formula; symmetry; case; theory; remark; result
Ga2TeSe; P-6m2; -; PET-OMat-S+D3(BJ) (machine-learned potential); -; "Voigt–Reuss–Hill shear modulus 16.93 GPa; isotropic Young's modulus in the Voigt–Reuss–Hill (VRH) scheme 42.56 GPa; single-crystal elastic constant C11 77.96 GPa; single-crystal elastic constant C12 22.48 GPa; single-crystal elastic constant C13 11.34 GPa; single-crystal elastic constant C33 37.10 GPa"
Cu2CdSnSeS3; P1; on the lattice of Cu2CdGeSeS3; PBEsol; doubtful: the gap is so narrow that the bands may be crossed or inverted; calculated bandgap 0.1 eV
RuIr2AgCu4; R-3m; -; r2SCAN; -; "mass density 13.39 g cm⁻³; mean nearest-neighbor separation 2.543 Å; lattice parameter a 4.203 Å; lattice parameter c 20.60 Å; ⟨d_NN⟩ (Ir site, 14-fold coordination) 2.746 Å"
BaHfSb2O8; C2/m; on the lattice of BaHfAs2O8; HSE06+BSE; -; "binding energy E_b of the lowest-energy direct exciton 1.190 eV; spectral position of the lowest-energy bright exciton 3.170 eV; refractive index at λ = 589 nm from the Bethe–Salpeter equation 1.945"